{"compound": "3R-MoS2", "space_group": "R3m, no. 160", "system": "I(S) center, at the 3a Wyckoff position with 3 Mo nearest neighbours, average distance 2.40 Å", "method": "HSE", "remark": "this method missed its lab check on levels", "ZPL position for hole capture by a center of charge 0 [eV]": 0.93, "Franck–Condon shift for hole capture at charge 0 [eV]": 0.11, "average phonon energy for hole capture in charge state 0 [meV]": 31, "Huang–Rhys factor (lower bound) for hole capture in the 0 charge state": 3.5, "crossing-point barrier for nonradiative multiphonon hole capture by the center in charge state 0 [eV]": 1.56, "emission peak energy for radiative hole capture in charge state 0 [eV]": 0.82}
{"compound": "wurtzite ZnO", "space_group": "P63mc", "system": "Ir on Zn's site, in the growth that favours it most, with chemical potentials relative to the elements of 0 eV for Ir and -1.86 eV for Zn", "method": "r2SCAN with HSE06 band edges", "remark": "not checked against measurements", "formation energy at the VBM for charge state +1 [eV]": 1.55}
{"compound": "amorphous oxide with a metal composition of In:Ga:Zn = 1:2:1", "system": "Ga atom (with a share of the trapped electrons; neighbours O at 1.89, 1.92 and 1.95 Å; nearest metal Ga at 2.46 Å; 4.03 Å from the defect) at interstitial H (charge -1; as a hydroxyl; nearest metals In at 2.7 Å, In at 2.9 Å, Ga at 3.1 Å, Ga at 3.2 Å and In at 3.2 Å)", "method": "HSE06 ΔSCF on r2SCAN geometries", "remark": "not checked against measurements; a learned potential made the glass; metals trap two of the electrons, and in HSE06 such forms are almost never as stable as charge +1; includes a lasting rearrangement of the glass; without the cell's charged background, about 0.2 eV higher per unit of positive charge", "Ga 2p core-level shift (CLS) from the mean Ga binding energy in the pristine film [eV]": -0.24}
{"compound": "W on Te's site in free-standing monolayer 2H-MoTe2", "method": "rev-vdW-DF2", "remark": "such values missed their lab check", "double donor level (2+/+) above Ev [eV]": -0.29, "double donor level (2+/+) below Ec [eV]": 1.40, "CTL (+2/+1) w.r.t. vacuum [eV]": -5.38, "donor level (+/0) above Ev [eV]": 0.17, "donor level (+/0) below Ec [eV]": 0.93, "CTL (+1/0) w.r.t. vacuum [eV]": -4.91}
{"compound": "anatase TiO2 with 1 In for Ti and 1 Ta for Ti in 16 formula units", "system": "lowest arrangement found, stress-free, space group Pm", "method": "r2SCAN+rVV10", "remark": "not checked against measurements", "ECoN(In)": 5.8, "maximum atomic displacement of In relative to its ideal position [Å]": 0.00, "mean tantalum–ligand distance [Å]": 1.962, "length of the shortest bond to any tantalum atom [Å]": 1.904, "ECoN(Ta)": 5.8, "maximum atomic displacement of Ta relative to its ideal position [Å]": 0.04}
{"compound": "the reaction SiHCl3* → SiHCl2* + Cl* on Co/Si-terminated CoSi(100) precovered with 3.4 CH2CHCH2 per nm²", "system": "1.17 nm² cell", "method": "harmonic transition-state theory on optB88-vdW//rev-vdW-DF2", "remark": "the same calculation in rev-vdW-DF2 missed its lab check on clean surfaces' barriers; the layer rearranges into a higher form than its reference, and a lower one may exist; the barrier may be too high, as the path starts above the reactants' lowest state; the barrier may be too low, as DFT didn't follow the whole path", "log10(kf/s⁻¹) at 200 °C": 4.2, "log10(kf/s⁻¹) at 300 °C": 5.7, "log10(kf/s⁻¹) at 400 °C": 6.7, "log10(k_rev/s⁻¹) at 300 °C, per site at unit coverages": 2.8}
{"compound": "3C-SiC", "space_group": "F-43m, no. 216", "system": "B(C)–N(C) complex, 3C polytype, charge +1, spin 1/2, about Cs symmetry, nucleus: Si with 3 C at 1.89 Å and 1 B at 1.94 Å, 1.94 Å from the atom with the most spin", "method": "HSE", "local spin population from Voronoi analysis [electrons]": 0.001, "Ns↑ − Ns↓ in the atom's PAW sphere [electrons]": -0.002, "PAW-sphere p spin population of the atom [electrons]": -0.006, "d-orbital spin population in the atom's PAW sphere [electrons]": 0.006}
{"compound": "amorphous In3GaZn2O8 capped with amorphous HfO2", "system": "O atom (bonded to 1 W at 1.78 Å and 1 Ga at 1.90 Å with an angle of 133°; bonded to the added W; 2.4 Å into the amorphous In3GaZn2O8 from the interface) at W on In's site with added H (charge +4; 4.5 Å into the amorphous In3GaZn2O8 from the interface) in a stack", "method": "r2SCAN ΔSCF on HSE06 geometries", "remark": "atoms' shifts narrowly missed their lab check; one small model of the interface; includes a wider rearrangement of the stack", "O 1s core-level shift relative to the same atom in the defect-free structure [eV]": 1.64}
{"compound": "hydroxyl-terminated α-Al2O3(0001) at a bridging OH coverage of 15.3 nm⁻²", "system": "N atom (in a molecule with no bond to the surface; bonded to 2 C and Si; accepting an H bond from O) of intact adsorbed trimethyl(pyrrolidino)silane, surface coverage 0.73 nm⁻²", "method": "HSE06 ΔSCF on r2SCAN+rVV10 geometries", "remark": "its lab check passed, but had no case like this", "EB(N 1s) (adsorbate-free surface E_vac = 0, calibrated to one experimental line) [eV]": 402.83}
{"compound": "HfO2(-111) (monoclinic, fluorinated, F coverage 18.3 nm⁻²)", "system": "surface Hf atom (bonded to 3 O, 4 F and H; 2.1 Å below the adsorbate-free surface's top heavy atom) beside intact adsorbed SiH2(NHtBu)2, surface coverage 0.76 nm⁻²", "method": "PBEsol ΔSCF on r2SCAN+rVV10 geometries", "remark": "its lab check passed, but had no case like this; the surface is metastable, as it has a lower form; a bond of the surface opens; less sure, as electrons probably drifted into a level that the hole pulls down; less sure for a transition metal in a compound", "ΔBE(Hf 4f7/2) vs. the substrate peak [eV]": 0.54}
{"compound": "an O vacancy near the interface of amorphous Al2O3 on bixbyite In2O3(001)", "system": "4.0 Å into the amorphous Al2O3 from interface 1, at a site bonded to 3 Al", "method": "HSE", "remark": "one site in one model; one charge is only metastable; this method missed its lab check", "ε(+1/0) − E_VBM of bixbyite In2O3 [eV]": 3.06, "transition level below conduction band of bixbyite In2O3 (+1/0) [eV]": -0.46, "+1/0 trap level above the valence band edge of amorphous Al2O3 [eV]": 3.07, "(+1/0) charge transition level below the CBM of amorphous Al2O3 [eV]": 2.37}
{"compound": "gas-phase dissociative electron attachment e⁻ + GaCl2(iPr-amd) → GaCl(iPr-amd) + Cl⁻", "system": "iPr-amd: N,N'-diisopropylacetamidinato", "method": "ωB97M-V//ωB97X-D3(BJ)", "remark": "not checked against measurements", "thermodynamic energy threshold E_thr at 0 K [eV]": 0.98}